At the r²SCAN+D3(BJ) level, BiP3O4F4 (P1) shows a wavenumber of the lowest-lying optical phonon at the Brillouin zone centre (negative if imaginary) of 52.49 cm^-1.

According to rigid-ion Morse (force field), perovskite gadolinium scandate (-3% [001] uniaxial strain) has a wavenumber of the lowest-lying optical phonon at the Brillouin zone centre (negative if imaginary) of 70.61 cm^-1.

According to PET-OMat-S (machine-learned potential), epsilon-NiIn (P6/mmm) has a wavenumber of the lowest-lying optical phonon at the Brillouin zone centre (negative if imaginary) of 72.45 cm^-1.

At the PBEsol level, the yttrium zirconium titanium phosphide YZrTi$_2$P$_2$ (I4mm) (with the lattice vectors of ScZrTi$_2$P$_2$) shows a wavenumber of the lowest-lying optical phonon at the Brillouin zone centre (negative if imaginary) of 158.0 cm^-1.

According to HSE06, the tantalum gallium boride Ta$_2$GaB (P6$_3$/mmc) has a wavenumber of the lowest-lying optical phonon at the Brillouin zone centre (negative if imaginary) of 65.84 cm^-1.

According to HSE06, ScIn$_2$S$_4$Br (C2/m) (with the lattice vectors of ScBi$_2$S$_4$Br) has a wavenumber of the lowest-lying optical phonon at the Brillouin zone centre (negative if imaginary) of -120.5 cm^-1.

According to PBEsol, MgZn4Te5 (I-4m2) has a wavenumber of the lowest-lying optical phonon at the Brillouin zone centre (negative if imaginary) of 35.64 cm^-1, an average ε$_∞$ of 8.250 and an orientationally averaged refractive index in the long-wavelength limit of 2.872.

At the PET-OMAD-S (machine-learned potential) level, the mercury lead tin telluride HgPbSn$_2$Te$_4$ (P2/m) shows a wavenumber of the lowest-lying optical phonon at the Brillouin zone centre (negative if imaginary) of 22.06 cm^-1.

According to Stillinger-Weber (force field), Hg$_8$S$_6$SeTe (R3m) has a wavenumber of the lowest-lying optical phonon at the Brillouin zone centre (negative if imaginary) of 18.16 cm^-1.

According to SevenNet-0 (machine-learned potential), the scandium tin carbide Sc$_2$SnC (R$\bar{3}$m) has a wavenumber of the lowest-lying optical phonon at the Brillouin zone centre (negative if imaginary) of 76.48 cm^-1.

At the HISS level, hcp In (P63/mmc) shows a wavenumber of the lowest-lying optical phonon at the Brillouin zone centre (negative if imaginary) of 32.22 cm^-1.

At the MACE-MPA-0 (machine-learned potential) level, Zn$_2$STe (P3m1) (+3% [11$\bar{2}$0] uniaxial strain) shows a wavenumber of the lowest-lying optical phonon at the Brillouin zone centre (negative if imaginary) of 30.64 cm^-1.

According to HSE06, the calcium rhodium arsenide Ca$_2$Rh$_3$As (R$\bar{3}$m) (+0.5% isotropic strain within the (0001) plane) has a wavenumber of the lowest-lying optical phonon at the Brillouin zone centre (negative if imaginary) of 96.79 cm^-1.

According to PBEsol, InB$_4$N$_5$ (Imm2) has a wavenumber of the lowest-lying optical phonon at the Brillouin zone centre (negative if imaginary) of 158.7 cm^-1.

According to PBEsol, AgCu8 (I4/mmm) has a wavenumber of the lowest-lying optical phonon at the Brillouin zone centre (negative if imaginary) of 122.5 cm^-1.

At the r2SCAN level, the yttrium indium copper oxide Y$_2$InCu$_3$O$_6$ (C2/m) (at 12 GPa) shows a wavenumber of the lowest-lying optical phonon at the Brillouin zone centre (negative if imaginary) of -74.38 cm^-1, an average ε$_∞$ of 4.892 and an orientationally averaged refractive index in the long-wavelength limit of 2.212.

At the r2SCAN level, iron monoaluminide (Imma) (biaxially strained by +3% in the (001) plane, cell otherwise fixed) shows a wavenumber of the lowest-lying optical phonon at the Brillouin zone centre (negative if imaginary) of 45.94 cm^-1.

According to r2SCAN, In$_4$Ga$_3$Sb$_3$As$_4$ (R3m) has a wavenumber of the lowest-lying optical phonon at the Brillouin zone centre (negative if imaginary) of 24.36 cm^-1.

At the r2SCAN level, intermetallic ZrCoZn (Imma) shows a wavenumber of the lowest-lying optical phonon at the Brillouin zone centre (negative if imaginary) of 33.88 cm^-1.

According to PBEsol, Na2PbHgCl6 (R3) (+1.5% uniaxial strain along [1-100]) has a wavenumber of the lowest-lying optical phonon at the Brillouin zone centre (negative if imaginary) of 50.46 cm^-1, an average ε$_∞$ of 3.883 and an orientationally averaged refractive index in the long-wavelength limit of 1.970.

At the HSE06 level, the cesium rubidium cadmium phosphide CsRbCd$_2$P$_2$ (P4mm) (-0.8% isotropic strain within the (001) plane) shows a wavenumber of the lowest-lying optical phonon at the Brillouin zone centre (negative if imaginary) of 59.80 cm^-1.

At the PBEsol level, Zn5STe4 (Imm2) shows a wavenumber of the lowest-lying optical phonon at the Brillouin zone centre (negative if imaginary) of 43.37 cm^-1.

At the PET-OMAD-S (machine-learned potential) level, intermetallic CuAuSn (I4/mmm) (+1% isotropic strain within the (001) plane) shows a wavenumber of the lowest-lying optical phonon at the Brillouin zone centre (negative if imaginary) of 23.71 cm^-1.

At the HSE06 level, intermetallic WNbRuNi (Pmmm) shows a wavenumber of the lowest-lying optical phonon at the Brillouin zone centre (negative if imaginary) of 106.7 cm^-1.